DFT-HSE06 predicts that Fr3HF2 (space group No. 164) has a bulk modulus of 16 GPa. DFT-PBEsol gives NbRuCo4 (space group No. 216) a bulk modulus of 240 GPa.